r2SCAN gives TaCu3Te2S2 (Cmm2) a vibrational frequency with the highest IR intensity of 402 cm⁻¹, a highest infrared intensity among the vibrational modes of 164 km/mol, a sum of IR intensities of 329 km/mol and an ωLO,max of 413 cm⁻¹. r2SCAN gives Mo2Cu3O9 (P-1) a copper phonon band centre of 201 cm⁻¹, a molybdenum phonon band centre of 294 cm⁻¹ and an oxygen phonon band centre of 438 cm⁻¹. HSE06 + spin-orbit coupling predicts that electron transport in Ba2Ge5Si3O18 (P-6) has a Seebeck coefficient (1e+18 cm⁻³ doping, 600 K) of -489 uV/K, a Seebeck coefficient (1e+19 cm⁻³ doping, 600 K) of -294 uV/K and a Seebeck coefficient (1e+20 cm⁻³ doping, 600 K) of -121 uV/K. r2SCAN + spin-orbit coupling gives LaSe2 (P21/c) (remark: The undoped crystal's own electrons and holes change the coefficient by 10 μV/K or more up to 10¹⁸ per cm³ at 600 K and up to 10¹⁹ at 900 K, and the second set's often at heavier doping and lower temperature too. Those values hang on the gap, and on giving electrons and holes the same relaxation time. r2SCAN usually makes a gap too narrow. HSE06 gives these bands a gap of 0.66 eV) an undoped electrical conductivity over relaxation time along the third principal axis at 300 K of 0.00012 ×10¹⁸ per Ω m s, an undoped electrical conductivity over relaxation time along the third principal axis at 600 K of 0.027 ×10¹⁸ per Ω m s and an undoped electrical conductivity over relaxation time along the third principal axis at 900 K of 0.20 ×10¹⁸ per Ω m s.